Formula & Symmetry & Functional & Volume [Å³ per atom] \\
\hline
CrRh$_{4}$ & I4/m, no. 87 & PET-OMat-S (machine-learned potential) & 13.7 \\